ordered FeCoSi$_{0.25}$Ge$_{0.75}$ (space group Cc) was studied in DFT-PBEsol, where its net magnetization equals 0.8 μ_B/atom.
C18H10Br2N2 (space group P21/c) was studied in HSE06+D3, where its volume per atom equals 11 Å^3/atom.
T′-La2CuO4 (space group I4/mmm) (+1.6% biaxial strain in the (100) plane, other dimensions held) was studied in MS0, where its average DOS within approximately ±0.2 eV of the Fermi level equals 0.105 states/eV per atom.
Within MS0, AsBaCdF (space group P4/nmm) is found to have a volume per atom of 23 Å^3/atom.
Within PET-MAD-S 1.6 (machine-learned potential), Rb$_{2}$Te$_{5}$ (space group C2/m) is found to have an E$_{form}$ of -0.7 eV per atom.
C$_{10}$H$_{10}$Au$_{2}$Cl$_{2}$N$_{2}$Se$_{2}$ (space group P$\bar{1}$) was studied in rVV10, where its lowest optical phonon frequency at Γ (imaginary shown as negative) equals 23.32 cm⁻¹.
ordered In$_{0.5}$Ga$_{0.5}$P$_{0.25}$As$_{0.75}$ (space group F$\bar{4}$3m) was studied in DFT-PBEsol, where its polycrystalline shear modulus in the Voigt-Reuss-Hill approximation equals 33.63 GPa, its VRH-averaged elastic modulus E equals 85.73 GPa, its single-crystal elastic constant C11 equals 94.05 GPa, its single-crystal elastic constant C12 equals 48.02 GPa, its single-crystal elastic constant C44 equals 43.37 GPa and its Hill-averaged Poisson ratio equals 0.275.
Co$_{7}$Mn (space group Fm$\bar{3}$m) ((001) biaxial strain, ε = -1%) was studied in LAK, where its average DOS within approximately ±0.2 eV of the Fermi level equals 0.538 states/eV per atom, its spin polarization near the Fermi level equals -56.04 % and its largest local magnetic moment (spin contribution) equals 3.257 Bohr magnetons.